Computed values

crystal; space group; case; method; remark; result
Au₈AgZn₆; -; film with its surfaces parallel to the (0001) planes, about 11 Å thick, orientation given in the ordered crystal's axes, with palladium in place of the outermost gold; HSE; doubtful; DOS within ~0.2 eV of E_F 0.306 states/eV per atom
Ti₂ZnSn; I4/mmm, no. 139; -; r2SCAN+D3(BJ); -; "DOS within ~0.2 eV of E_F 0.667 states/eV per atom; mean Fermi speed 3.699 10⁵ m/s"
Mg₃Hf₂TaN₆(100) surface; C2/m, no. 12; 13.3 Å thick film; GGA-PBEsol; -; DOS within ~0.2 eV of E_F 0.141 states/eV per atom
NbMo; -; (110) film, about 9 Å thick, with W for the outermost Nb; BEEF-vdW; doubtful; DOS within ~0.2 eV of E_F 0.681 states/eV per atom
YAuSi; P6₃mc, no. 186; -; optB88-vdW; doubtful: it relaxed to a cell whose proportions differ from the given one's by over 8%; DOS within ~0.2 eV of E_F 0.443 states/eV per atom
AgCu2; I4/mmm; (110) surface, 3.8 Å film; r²SCAN; -; DOS within ~0.2 eV of E_F 0.312 states/eV per atom
BaMgAg; P4/nmm; (100) surface, 9.4 Å film; HSE; doubtful; DOS within ~0.2 eV of E_F 0.497 states/eV per atom
Y₅Bi₄Se; I4/m, no. 87; -; DFT-LDA; -; DOS within ~0.2 eV of E_F 0.249 states/eV per atom
Ti₃Mo₂Co(101) surface; P4/mmm, no. 123; 11.6 Å thick film; GGA-PBEsol; -; "DOS within ~0.2 eV of E_F 1.169 states/eV per atom; maximum site-projected spin moment 0.000 μB"
V₃Ga₂(100) surface; P4/mbm, no. 127; 6.5 Å thick film; GGA-PBEsol; -; DOS within ~0.2 eV of E_F 1.052 states/eV per atom
Hf₄ZnGa(101) surface; P4/mcc, no. 124; 6.1 Å thick film; HSE03; -; DOS within ~0.2 eV of E_F 0.794 states/eV per atom
Mn₂Ga₂Sn(10-10) surface; P-3m1, no. 164; 3.8 Å thick film; GGA-PBEsol; -; "DOS within ~0.2 eV of E_F 0.771 states/eV per atom; spin polarization P close to the Fermi level -15.53 %; maximum site-projected spin moment 3.373 μB"